Computed values

Q: What does r2SCAN meta-GGA give for an O atom (bonded to 1 In and 3 Ga; to 1 In and 2 Ga without the defect; 2.76 Å from the defect) at an O vacancy (charge 0; the missing O was bonded to 2 Ga and 1 Zn; nearest metals Ga at 1.1 Å, Zn at 2.1 Å, Ga at 2.8 Å, Ga at 3.0 Å and Ga at 3.2 Å) in amorphous InGaZnO4 (remark: such values missed their lab check; a learned potential made the glass; the sign means little, as η is near 1)?
A: The ¹⁷O quadrupole coupling constant (C_Q) is -0.87 MHz and the ηQ is 0.99.

Task: estimate the B2GP-PLYP-D3(BJ)//ωB97X-D3(BJ) result for dissociative electron capture by gaseous SiHF to give SiF + H⁻ (remark: not checked against measurements).
Answer: thermochemical threshold at 0 K 2.54 eV

Q: What does ωB97M-V/SMD//B3LYP-D4 with no outer waters give for [Mn(NH₃)₄(H₂O)₂]2+ (solvent: water) (octahedral, sextet)?
A: The lowest Wiberg bond order from Mn to ammonia is 0.18, the highest Wiberg bond order from Mn to ammonia is 0.19 and the Mn–OH2 Wiberg bond index is 0.12.

Task: estimate the PBE0-D3(BJ) result for the gas-phase reaction Cu(C5Me5)2 → Cu(C5Me5) + C5Me5 (remark: not checked against measurements; the functionals disagree widely).
Answer: bond dissociation enthalpy at 298 K 221.6 kJ mol⁻¹ and ΔrS(298 K, 1 bar) 179 J/(mol K)

Task: estimate the PBE0-D3(BJ) on r2SCAN+rVV10 geometries result for one Ar atom in H-containing amorphous SiOCN (11 at.% H, simulated as Si₄₀O₄₀N₁₈C₁₀H₁₄) (at one cell's lowest site, centred 2.91 Å from the nearest atom of the undisturbed glass, closest contact Ar to H 2.90 Å) (remark: not checked against measurements; the glass is a bond-switching model).
Answer: solution energy (relative to the free gas, negative if bound) -0.27 eV

Task: estimate the r2SCAN+rVV10 result for NEt3 adsorbed on amorphous SiO2 with 4.1 Si-CH3 per nm² (coverage 0.69 per nm², intact) (remark: not checked against measurements; one small patch, and a learned potential made the glass).
Answer: electronic adsorption energy ΔE_ads, exothermic negative -0.66 eV

Task: estimate the r2SCAN on HSE06 geometries result for a defect pair of the oxygen self-interstitial and the oxygen self-interstitial (Oᵢ–Oᵢ) in α-Al₂O₃ (R3̄c, rhombohedral) (charge -1, spin 1/2, about C1 symmetry, nucleus: O with 1 O at 1.40 Å and 3 Al at 1.81 to 2.24 Å, part of the defect, 2.28 Å from the atom with the most spin) (remark: this charge is never the stable one).
Answer: ¹⁷O quadrupolar coupling constant CQ -17.7 MHz and Voronoi atomic spin population ρ 0.003 electrons

Q: What does HSE06 hybrid DFT give for an interstitial O atom in a stack of amorphous Al₂O₃ between two Mo(110) electrodes, with 6.2 excess O atoms per nm² (3.5 Å from the electrode's outer plane at interface 1, in the amorphous Al2O3, 8.9×10¹³ per cm²) (remark: one site in one model; the defect moves or rebonds away from this site; only its sign was checked against measurements)?
A: The electron injection barrier shift (positive = EWF increase) is 0.30 eV.

Task: estimate the r2SCAN meta-GGA result for the O-O pair (interstitial O) in Ru (P6₃/mmc, hexagonal) (96-site supercell, 3.10 Å apart, sharing no host neighbours, each O beside 4 Ru).
Answer: change in total relaxation volume on association of the two defects -0.2 Å3, max. displacement of a matrix atom 0.40 angstrom, Bader charge on O -0.97 e and closest O-Ru contact 1.88 angstrom

Task: estimate the HSE06 hybrid DFT result for a near-interface arsenic vacancy at the Al₂O₃/In₀.₅Ga₀.₅As(001) interface with cation termination (4.8 Å into the In0.5Ga0.5As from interface 2, the lower cation-terminated (001) face of In0.5Ga0.5As against Al2O3, at a site bonded to 2 Ga + 2 In) (remark: one site in one model; a metastable level; this method missed its lab check).
Answer: ε(0/-1) − E_VBM, a-Al₂O₃ 2.42 eV and trap depth below the conduction band of amorphous Al₂O₃, 0/-1 transition 3.02 eV

Q: What does r2SCAN meta-GGA give for a Ga atom (bonded to 4 O at 1.77 to 1.93 Å) in amorphous Ga-Zn mixed oxide with a molar Ga-to-Zn ratio of 1:5 (defect-free, quenched sample 2) (remark: such values missed their lab check; a learned potential made the glass; the sign means little, as η is near 1)?
A: The ⁷¹Ga quadrupole coupling constant (C_Q) is 28.3 MHz and the ηQ is 0.92.

Q: What does RPBE on rescaled rev-vdW-DF2 geometries give for Si in place of one Ti atom 1.1 Å below the Si/Ti-terminated Ti5Si3(0001) surface (remark: the same calculation in rev-vdW-DF2 missed its lab check on pure metals)?
A: The substitution energy of Si for Ti relative to bulk Si and bulk Ti is 1.74 eV and the E_segr from a like site at 3.8 Å depth to this site (negative if exothermic) is 0.11 eV.

Task: estimate the r2SCAN meta-GGA result for an O atom (bonded to 1 In and 2 Zn; to 1 In, 1 Ga and 2 Zn without the defect; 3.22 Å from the defect) at interstitial H (charge -1; as a hydroxyl; nearest metals Zn at 2.3 Å, Ga at 2.5 Å, Zn at 2.6 Å, In at 2.8 Å and Zn at 2.9 Å) in amorphous indium gallium zinc oxide with an atomic ratio of In:Ga:Zn = 4:2:3 (remark: such values missed their lab check; a learned potential made the glass; it may ionize in a larger cell; metals trap two of the electrons, and in HSE06 such forms are almost never as stable as charge +1; includes a lasting rearrangement of the glass).
Answer: ¹⁷O quadrupole coupling constant (C_Q) 4.63 MHz and ηQ 0.55

Q: What does ωB97X-D3(BJ) give for the Al(CH₃)₃·CH₃CH(CH₃)OH adduct preceding gas-phase protolysis to Al(CH₃CH(CH₃)O)(CH₃)₂ and CH₄ (singlet)?
A: The Al–C distance (bond broken in the reaction) is 1.98 angstrom, the Al–C Mayer BO (bond cleaved in the reaction) is 1.02, the H–O distance (bond broken in the reaction) is 0.97 angstrom, the H–O Mayer BO (bond cleaved in the reaction) is 0.94, the r_Al–O (bond formed during the reaction) is 2.00 angstrom and the aluminum-oxygen bond order from Mayer analysis for the bond that the reaction forms is 0.41.

Task: estimate the rev-vdW-DF2 result for Ni(acac)2 adsorbed on Ni/Si-terminated NiSi(111) (acac: acetylacetonate) (remark: this method missed its lab check on binding energies; an adsorbed state has a lower form, perhaps behind a barrier).
Answer: adsorption Gibbs free energy ΔG_ads(T, p) at T = 200 °C and p = 10 Pa, harmonic approximation -0.91 eV, adsorption Gibbs free energy ΔG_ads(T, p) at T = 300 °C and p = 10 Pa, harmonic approximation -0.58 eV and adsorption Gibbs free energy ΔG_ads(T, p) at T = 400 °C and p = 10 Pa, harmonic approximation -0.26 eV

Q: What does HSE06 (partly with r2SCAN force constants) + T-matrix and Boltzmann transport give for hafnium incorporated on the tin sublattice (Hf_Sn) in tetragonal rutile SnO₂ (neutral, averaged over directions) (remark: the same calculation in r2SCAN missed its lab check)?
A: The threshold defect concentration (10% decrease in lattice thermal conductivity κ_lat, 300 K) is 4.4e+19 per cm³ and the threshold defect concentration (50% decrease in lattice thermal conductivity κ_lat, 300 K) is 9e+20 per cm³.

Task: estimate the ωB97M-V//PBE0-D3(BJ) result for the gas-phase reaction AlH2(OEt) → AlH + EtOH (remark: not checked against measurements).
Answer: single-step enthalpy barrier at 298 K 296.0 kJ mol⁻¹, activation Gibbs energy ΔG‡ at 298 K and 1 bar for a single step 295 kJ mol⁻¹, activation Gibbs energy ΔG‡ at 500 K and 1 bar for a single step 295 kJ mol⁻¹ and activation Gibbs energy ΔG‡ at 700 K and 1 bar for a single step 295 kJ mol⁻¹

Task: estimate the RPBE//rev-vdW-DF2 result for the elementary step SiH₃OC(CF₃)(CHC(CF₃)(O))* → SiH₃* + hfac* over Rh(211) (hfac: hexafluoroacetylacetonate) (remark: not checked against measurements; a bond is so stretched that an adsorbate may be little more than its pieces).
Answer: reaction energy with each species adsorbed separately -1.19 eV

Q: What does r2SCAN ΔSCF on r2SCAN+rVV10 geometries give for a Cl atom (in Cl3Hf; bonded to Hf, and to Zr of the surface; Cl-Hf 2.52 Å, Cl-surface Zr 2.73 Å) of the adsorbed product of the step HfCl4 → HfCl3* + Cl* on bare monoclinic ZrO2(-111) (coverage 0.75 per nm²) (remark: not checked against measurements; the product may have lower forms)?
A: The Cl 2p3/2 binding energy minus that of Cl bonded to Hf in gaseous HfCl₄ is -2.38 eV, the initial-state Cl 2p3/2 chemical shift referenced to Hf-bonded Cl in the free HfCl₄ molecule is -1.07 eV and the final-state contribution to the Cl 2p3/2 core-level shift relative to Cl bonded to Hf in gas-phase HfCl₄ is -1.31 eV.

Q: What does r2SCAN+rVV10 on rescaled r2SCAN geometries give for H trapped at a vacancy of Si in Mo3Si (Pm-3n) (H next to 3 Mo, including the vacancy's formation, H taken from H2 gas, removed Si referred to the pure element) (remark: not checked against measurements)?
A: The E_sol (no ZPE) is 3.48 eV and the heat of solution with the ZPE correction calculated in r2SCAN is 3.51 eV.

Task: estimate the ωB97X-D3(BJ) result for gaseous ZrCl2(OiPr)⁺ (singlet, cation of: dichloro(isopropoxo)zirconium).
Answer: ZPVE 2.764 eV

Q: What does HSE06 hybrid DFT give for interstitial O in a stack of monoclinic HfO2(010) between W(110) electrodes with 5.6 more O per nm² (1.5 Å from the electrode's outer plane at interface 1, 9.4×10¹³ per cm²) (remark: one site in one model; only its sign was checked against measurements)?
A: The electron injection barrier shift (positive = EWF increase) is 0.04 eV.

Task: estimate the DD-r2SCAN result for sulfur incorporated on the silicon sublattice (S_Si) in zincblende Si₀.₅Ge₀.₅ (F4̄3m, cubic) (an ordered alloy, in its lowest form at each charge) (remark: not checked against measurements).
Answer: E(2+/+) - E_VBM 0.30 eV, shift per unit pressure of the (+2/+1) defect level measured from the valence band edge, ET − EV 0 meV/GPa and pressure derivative of the (+2/+1) level depth below the conduction-band minimum -16 meV/GPa

Task: estimate the HSE06 hybrid DFT result for argon at an interstitial site (Arᵢ) in zincite (ZnO) (with the pure elements as reservoirs) (remark: a lower state may be missing; not checked against measurements).
Answer: formation energy (EF = Eg/2) 5.66 eV, equilibrium charge state for a mid-gap Fermi level 0.00 e, E_f(q = +1, EF = E_VBM) 5.02 eV and E_f(q = 0, EF = E_VBM) 5.66 eV

Task: estimate the HSE06 ΔSCF on r2SCAN geometries result for a defect pair of hydrogen at an interstitial site and the oxygen self-interstitial (Hᵢ–Oᵢ) in ordered Hf₀.₅Zr₀.₅O₂ (Pc, monoclinic) (polar orthorhombic phase, Hf and Zr in alternate (001) planes, charge -1, on the O site with 2 Hf at 2.04 to 2.14 Å and 1 Zr at 2.17 Å, atom: Zr with 8 O at 2.06 to 2.31 Å, 2.2 Å from the defect) (remark: such values missed their lab check, which had only other elements).
Answer: Zr 3d XPS chemical shift relative to the defect-free host -0.34 eV

Task: estimate the r2SCAN+rVV10 result for an Al atom (in CH3Al; bonded to C, and to 3 N of the surface) of the adsorbed product of the step N-H* + N-AlMe2* → (N)2AlMe* + CH4 (earlier: AlMe3 monomer binds at N-H and loses Me as CH4) on AlN (101̄0) face with all top aluminum sites singly occupied by NH₂ and all top nitrogen sites singly occupied by hydrogen (coverage 1.08 per nm²) (remark: the product may have lower forms).
Answer: length of the Al–C bond 1.96 angstrom, closest Al–N contact distance to the surface 1.91 angstrom, longest Al–N bond length to the surface 2.03 angstrom and Δz above the uppermost heavy atom of the adsorbate-free surface 0.0 angstrom

Q: What does r2SCAN with semicore states give for an In atom (bonded to 5 O at 2.07 to 2.20 Å) in amorphous indium gallium zinc oxide with an atomic ratio of In:Ga:Zn = 3:1:1 (defect-free, quenched sample 1) (remark: such values missed their lab check, which had only other elements; a learned potential made the glass)?
A: The quadrupole coupling constant C_Q of ¹¹⁵In is 219 MHz.

Task: estimate the ωB97M-V//ωB97X-D3(BJ) result for the capture of a free electron by vapor-phase Si(SiH₃)Cl with dissociation to SiCl⁻ + SiH₃ (remark: not checked against measurements).
Answer: thermochemical threshold at 0 K 1.36 eV

Q: What does B3LYP-D4/C-PCM give for the second transition state in the aqueous cleavage of the Si-N bond of Si(OH)3-NHSiF3 (a cluster model of silicon nitride) by F⁻ (3 further explicit waters, etchant at 1 mol/L, associative path; at this point: Si-N breaks)?
A: The Si–N distance to the leaving group is 2.479 angstrom and the magnitude of the imaginary wavenumber is 119 cm-1.

Q: What does PBE0-D3(BJ)/SMD//B3LYP-D4 give for the rupture of the Si–N bond of Si(NH₂)₂F-NHSiH₃ (a molecular model of silicon nitride) by a water molecule aided by the H₂PO₄⁻ anion under aqueous conditions (3 further explicit waters, etchant at 1 mol/L, associative path) (remark: this method missed its lab check)?
A: The relative Gibbs energy of the pre-reactive complex (25 °C, separated reactants as zero) is 5.3 kJ mol⁻¹, the Gibbs free energy of the first transition state (Si-O bond formation) relative to the separated reactants at 25 °C is 34.2 kJ mol⁻¹, the free energy of intermediate 1 (adduct) at 25 °C with respect to the separated reactants is 15.3 kJ mol⁻¹, the ΔG of the second intermediate vs. separated reactants (adduct, 25 °C) is 3.2 kJ mol⁻¹, the Gibbs free energy of the third intermediate (adduct) relative to the separated reactants at 25 °C is -36.5 kJ mol⁻¹ and the Gibbs free energy of the fourth transition state (H transfer) relative to the separated reactants at 25 °C is -34.1 kJ mol⁻¹.

Task: estimate the r2SCAN meta-GGA result for boron incorporated on the titanium sublattice (B_Ti) in anatase (TiO₂) (remark: this charge state isn't settled).
Answer: shortest B–O bond length, q = +3 1.41 angstrom, Δr(B) from the lattice site, q = +3 0.96 angstrom, shortest B–O bond length, q = +2 1.40 angstrom, Δr(B) from the lattice site, q = +2 1.01 angstrom, shortest B–O bond length, q = -1 1.37 angstrom and Δr(B) from the lattice site, q = -1 1.12 angstrom

Q: What does PBEsol on HSE06 geometries give for a vacancy of O in beta-Ga2O3 (C2/m) (charge +1, spin 1/2, on the O site with 3 Ga at a mean 1.91 Å, about Cs symmetry, nucleus: O with 3 Ga at 1.85 to 1.90 Å, 3.47 Å from the atom with the most spin, mean of 2 alike) (remark: this charge is never the stable one)?
A: The isotropic hyperfine parameter a for ¹⁷O is -20.0 MHz, the oxygen-17 anisotropic hyperfine constant b, defined by A∥ = a + 2b is -1.72 MHz, the ¹⁷O quadrupolar coupling constant CQ is 6.93 MHz and the Voronoi atomic spin population ρ is 0.017 electrons.